## oxygen vacancy with an added hydrogen atom near the interface of orthorhombic Hf0.5Zr0.5O2(100) deposited on amorphous SiO2, within orthorhombic-phase Hf0.5Zr0.5O2 at a distance of 1.8 Å from interface 1
hybrid DFT (HSE06) results
remark: one site in one model; not checked against measurements
binding energy Eb referenced to an isolated H atom, positive for a bound state, with the defect charge unchanged at +1: 3.67 eV
binding energy Eb referenced to an isolated H atom, positive for a bound state, with the defect charge unchanged at 0: 2.72 eV
binding energy Eb referenced to an isolated H atom, positive for a bound state, with the defect charge unchanged at -1: 3.45 eV
binding energy (positive if bound) relative to a free H atom (Fermi level at the CBM of orthorhombic Hf0.5Zr0.5O2): 2.92 eV

## gas-phase conversion of MoCl5 to MoBrCl4 via protonolysis by HBr with release of HCl
PBE0-D3(BJ)//ωB97X-D3(BJ) results
remark: the same calculation in ωB97M-V missed its lab check on transition metals' reaction enthalpies
ΔHr(T = 298 K): -8.7 kJ/mol

## CuAl2 (I4/mcm), free-standing 1.1 nm thick (100) film, 11 atomic layers, both faces Al-terminated and cut 1.09 Å above the next Al layer, with 3.5 O atoms/nm² adsorbed in an ordered layer on the top face
DFT (r2SCAN) results
remark: partly reconstructed from the ideal cut
vertical distance of oxygen above the slab's uppermost atom: -0.35 angstrom
shortest O(ads)–Al interatomic distance: 1.83 angstrom

## O vacancy in the interface region of SiO2 on relaxed Si0.25Ge0.75(001), 2-coordinate site (bonded to Si) in a-SiO2, 0.5 Å away from interface 2, electron chemical potential at the Si0.25Ge0.75 VBM, O2 molecules as reservoir
HISS results
remark: one site in one model; not checked against measurements
E_form(q = 0): 5.35 eV